Computed values

We ran r2SCAN on the (013) surface of Lu2WO6 (P2/c) and found that its surface energy is 1.02 J/m².
When the CaLaCoN$_{2}$ (001) surface (Pnma, orthorhombic) is calculated with r2SCAN, the surface energy is 1.02 J/m².
We ran r2SCAN on a (21$\bar{3}$0)-oriented surface of Sc$_{2}$S$_{3}$ (scandium(III) sulfide) (P6$_{3}$/m, hexagonal) and found that its surface energy is 0.58 J/m².
We ran r2SCAN on the LiMgH$_{3}$ (010) surface (Pnma, orthorhombic) and found that its surface energy is 0.52 J/m².
We ran r²SCAN+rVV10 on the HgTe$_{2}$ (221) surface (Pa$\bar{3}$, cubic) (remark: perhaps lowered by a distortion) and found that its surface energy is 0.29 J/m².
When the Dy$_{2}$Ir$_{3}$Al (11$\bar{2}$3) surface (R$\bar{3}$m, rhombohedral) is calculated with r2SCAN, the surface energy is 1.86 J/m².
When the TlYTe$_{4}$ (001) surface (I4/mcm, tetragonal) is calculated with r²SCAN+rVV10, the surface energy is 0.27 J/m².
When the Rb$_{4}$K$_{4}$Pt (410) surface (I4/m, tetragonal) is calculated with r2SCAN, the surface energy is 0.11 J/m².